First-principles data

PET-OMat-S (machine-learned potential) predicts that a neutral Tl interstitial in rock-salt TlBr (space group Fm-3m) (32-atom cell, Br-rich) has a formation enthalpy of 2.85 eV.

MACE-MPA-0 (machine-learned potential) gives V_{Tl}^{0} in erniggliite (Tl2As2SnS6) (33-site supercell, all Δμ = 0 relative to the elemental phases) a formation enthalpy of 1.00 eV.

r2SCAN+D3(BJ)-ATM gives a neutral S vacancy (site 1 of 6) in MgZn2S3 (space group Cm) (36-atom cell, from the pure elements) (remark: doubtful: it includes the strain energy of another functional's geometry) a formation enthalpy of 4.66 eV.

SevenNet-l3i5 (machine-learned potential) predicts that a neutral Ca vacancy in CaCN2 (space group R-3m) (32-atom cell, from the pure elements) has a formation enthalpy of 6.43 eV.

PET-MAD-S 1.6 (machine-learned potential) predicts that Al_{Cu}^{0} in AuCuAl4 (space group Cccm, no. 66) (36-site supercell, all Δμ = 0 relative to the elemental phases) has a formation enthalpy of 0.78 eV.

SCAN predicts that O_{i}^{0} in HfTi2C3 (space group P-3m1, no. 164) (24-site supercell, all Δμ = 0 relative to the elemental phases) (remark: doubtful: it includes the strain energy of another functional's geometry) has a formation enthalpy of 1.14 eV.

PBE predicts that As_{Al}^{0} (next to 3 As and 1 Sb) in ordered AlP0.2As0.4Sb0.4 (space group Cm, no. 8) (30-site supercell, all Δμ = 0 relative to the elemental phases) has a formation enthalpy of 1.92 eV.

r2SCAN+rVV10 predicts that a neutral Te vacancy (site 3 of 5) in Hg4ZnTe5 (space group Cm) (30-atom cell, from the pure elements) (remark: doubtful: it includes the strain energy of another functional's geometry) has a formation enthalpy of 1.35 eV.

r2SCAN predicts that O_{i}^{0} in Sn2GeSeTe2 (space group P3m1, no. 156) (24-site supercell, all Δμ = 0 relative to the elemental phases) has a formation enthalpy of -0.83 eV.

PW91 gives a neutral Se-on-S antisite in Mg2SSe (space group R-3m) (28-atom cell, from the pure elements) (remark: doubtful: it includes the strain energy of another functional's geometry) a formation enthalpy of 0.48 eV.

MACE-MPA-0+D3(BJ) (machine-learned potential) gives V_{O}^{0} (site 2 of 4) in GeHf3O8 (space group C2, no. 5) (24-site supercell, all Δμ = 0 relative to the elemental phases) a formation enthalpy of 5.86 eV.

r2SCAN gives Mo_{i}^{0} in Ti2Mo2CN (space group I-4m2, no. 119) (30-site supercell, all Δμ = 0 relative to the elemental phases) (remark: doubtful: it includes the strain energy of another functional's geometry) a formation enthalpy of 3.30 eV.

MACE-MPA-0 (machine-learned potential) gives Hg_{S}^{0} in Hg3STe2 (space group P3m1, no. 156) (24-site supercell, all Δμ = 0 relative to the elemental phases) a formation enthalpy of 0.97 eV.

r2SCAN gives C_{i}^{0} in δ-MoN (space group P6_3mc, no. 186) (32-atom supercell, Mo-rich conditions) (remark: doubtful: it includes the strain energy of another functional's geometry) a formation enthalpy of 3.58 eV.

r2SCAN predicts that W_{i}^{0} in ordered W0.25Mo0.75S2 (space group P-6m2, no. 187) (48-site supercell, all Δμ = 0 relative to the elemental phases) (remark: doubtful: it includes the strain energy of another functional's geometry) has a formation enthalpy of 5.60 eV.

PET-OMat-S (machine-learned potential) gives As_{Ga}^{0} (site 1 of 4) in Ga4Al2As5N (space group Pm, no. 6) (24-site supercell, all Δμ = 0 relative to the elemental phases) a formation enthalpy of 1.55 eV.